Computed values

GGA-PBEsol gives Pt3CoAl4 (space group R3, rhombohedral) a formation energy of -0.87 eV atom⁻¹.